Computed values

## orthorhombic Fe6Ni3Si2Ge (No. 44)
PBEsol results
net magnetic moment: 1.1 μB/atom

## tetragonal HfNb2WO10 (No. 99)
mBEEF results
mean electron effective mass: 0.91 m_e

## tetragonal lithium peroxide (LiO) (No. 136), -1.6% [100] uniaxial strain
PBEsol results
lowest optical phonon at the zone centre (negative if imaginary): 116.6 cm⁻¹

## rhombohedral GdRhH6 (No. 166)
PBEsol results
bulk modulus: 80 GPa